Calculated properties

DFT-LDA predicts that a Pb-on-In substitution (Pb_In) (site 1 of 4) in In₄Ga₄Se₇Te [No. 6] (Pb doping level: 12.5%) (remark: doubtful) has a total spin magnetic moment of the cell of 0.179 Bohr magnetons and a maximum local spin moment of 0.047 Bohr magnetons. PET-OMAD-S (machine-learned potential) predicts that neutral antisite Sn on the Ge sublattice (Sn_Ge) (site 14 of 15) in ordered Sn₀.₀₆₂₅Ge₀.₉₃₇₅ [No. 8] (48-site supercell, μ_Sn at the Sn-rich limit) has an E_form of 0.20 eV. rev-vdW-DF2 gives a 2D form of Li₂H₆PtO₆ [No. 147] (2-layer-thick film) an energy of cleavage of 0.71 J m-2. DFT (PBEsol) gives the (010) surface of Ag₃BrI₂ [No. 44] (13.5-Å-thick slab) a valence band maximum below the vacuum level of 5.76 eV. r2SCAN meta-GGA predicts that a neutral Ni vacancy (site 2 of 3) in CoNi7 [P-6m2] (24-atom cell) has an average nearest-neighbor outward relaxation at the defect site of -0.032 Å and a maximum host-atom displacement of 0.048 Å. HSE06 hybrid DFT predicts that a neutral Ni vacancy in ScNiF5 [C2/c] (28-atom cell) (remark: not the ground state; doubtful: the run may have ended in a false, metastable or unconverged electronic or spin state) has a calculated widest DOS gap near the Fermi level E_F of 2.626 eV, a calculated gap between the highest occupied and lowest unoccupied levels of 1.304 eV, a total spin magnetic moment of the cell of 4 Bohr magnetons and a maximum local spin moment of 1.757 Bohr magnetons. r²SCAN0 gives Pb substituting for Ga in BaGaTaO5 [C2/c] (1 in 4) (remark: doubtful) a calculated widest DOS gap near the Fermi level E_F of 2.037 eV. DFT (PBEsol) gives the (112̄0) surface of BaAlSnH [No. 156] (9.1-Å-thick slab) a valence band maximum below the vacuum level of 3.88 eV. r2SCAN meta-GGA predicts that a film, in (001) orientation, of Ra₂AuO₃ (thickness: approx. 13 Å, indexing: ordered cell, substitution: Ba for outermost Ra) has an electron work function of 1.57 eV. DFT (PBEsol) predicts that the (100) surface of CeCoGeH [No. 129] (9.9-Å-thick slab) has an electron work function of 3.33 eV. DFT (PBEsol) predicts that a neutral In vacancy in Rh2NiInC [P4/mmm] (30-atom cell, from the pure elements) has an E_form of 1.85 eV. r²SCAN+SOC gives the (101̄1) surface of Ir₂Rh [No. 164] (11.0-Å-thick slab) an electron work function of 5.26 eV. SevenNet-l3i5 (machine-learned potential) gives C substituting for N (site 1 of 3) in YSc3In2N6 [C2] (1 in 18) an energy of substitution of 2.32 eV. DFT (PBEsol) predicts that a (10-11) film of HfB2 (about 15 Å thick) has an electron work function of 4.36 eV. HSE06 hybrid DFT predicts that La6SbBi5 [C2/m] has a density of states within about 0.4 eV of the Fermi energy of 0.100 states/eV per atom. SG4 gives RbGaBiH [P3m1] a second-order elastic constant C33 of 24.86 GPa, a second-order elastic constant C44 of 12.15 GPa and a ν_VRH of 0.257. AM05 gives ordered Sr₀.₇₅Ca₀.₂₅S [No. 123] a directionally averaged hole effective mass (harmonic mean) of 0.498 m_0. PET-OMat-S (machine-learned potential) predicts that neutral antisite W on the Mn sublattice (W_Mn) in NbWMn₄ [No. 216] (24-site supercell, all Δμ = 0 relative to the elemental phases) has an E_form of 0.76 eV. r2SCAN meta-GGA predicts that a film, in (100) orientation, of FePtNi (thickness: approx. 8 Å, indexing: ordered cell, substitution: Pd for outermost Fe) has a density of states within about 0.2 eV of the Fermi energy of 0.712 states/eV per atom, a spin polarisation of the electronic states near the Fermi level of -59.16 % and a maximum local spin moment of 3.246 Bohr magnetons. rVV10 predicts that Se substituting for S (site 4 of 8) in Ta2WSnS8 [P1] (1 in 16) has a density of states within about 0.4 eV of the Fermi energy of 0.358 states/eV per atom. r²SCAN+D3(BJ)-ATM gives Ti₃Sn₁₂S₁₅P₂Se₁₃ [No. 8] (close dopant pair) (remark: doubtful: it includes the strain energy of another functional's geometry) a defect–defect interaction energy (negative if attractive) of -0.307 eV. MACE-MPA-0 (machine-learned potential) predicts that Y₃PtGa₃Sn₂ [No. 189] (remark: without LO-TO splitting) has a top zone-centre optical mode of 174 1/cm. HSE06 hybrid DFT predicts that a film, in (100) orientation, of BaAl₂S₄ (thickness: approx. 8 Å, indexing: ordered cell, substitution: Te for outermost S) has a calculated electronic band gap of 3.44 eV. HSE03 gives B₅P₂AsSb₂ [No. 1] a compression modulus of 138 GPa.